Simulation summary

Task: estimate the HSE06 on r2SCAN geometries result for an O atom (bonded to 1 In and 2 Ga; 3.77 Å from the defect) at an O vacancy holding two H (charge 0; as two H on metals; the missing O was bonded to 2 Ga and 1 Zn; nearest metals Zn at 1.7 Å, Ga at 1.9 Å, Ga at 2.1 Å, Ga at 3.1 Å and Zn at 3.3 Å) in a-In–Ga–Zn–O with cation ratio In:Ga:Zn = 1:2:1 (remark: such values missed their lab check; a learned potential made the glass).
Answer: NQCC C_Q for ¹⁷O 5.40 MHz

Q: What does DD-PBE0 on HSE06 geometries give for Fe on Ga's site next to Mg on Ga's site in beta-Ga2O3 (C2/m) (charge +1, spin 3/2, on the Ga site with 6 O at a mean 2.00 Å and the Ga site with 6 O at a mean 2.00 Å, about C1 symmetry, nucleus: O with 1 Fe at 1.91 Å and 3 Ga at 1.92 to 2.20 Å, 1.91 Å from the atom with the most spin) (remark: the ground state is unsure)?
A: The isotropic part of the ¹⁷O hyperfine tensor is -2.21 MHz, the anisotropic ¹⁷O hyperfine coupling constant b (A∥ = a + 2b) is 5.96 MHz, the ¹⁷O CQ is -5.94 MHz and the net unpaired spin inside the atomic Voronoi polyhedron is -0.086 electrons.